amorphous phase of InGaZnO₄ (3 K/ps quench), Ga atom (bonded to 4 O; 3.35 Å from the defect) at an O vacancy holding one H (charge -1; as H on metal; the missing O was bonded to 2 In, 1 Ga and 1 Zn; nearest metals In at 1.3 Å, In at 2.1 Å, Ga at 2.3 Å, Zn at 2.7 Å and Ga at 3.4 Å) / r²SCAN (remark: not checked against measurements; a learned potential made the glass; metals trap two of the electrons, and in HSE06 such forms are almost never as stable as charge +1; without the cell's charged background, about 0.2 eV higher per unit of positive charge; with the core hole its sign may differ) / initial-state Ga 1s core-level shift (CLS) from the mean Ga binding energy in the defect-free film: 0.24 eV / Ga 1s BE shift (initial state only, same atom, defective minus pristine): 0.24 eV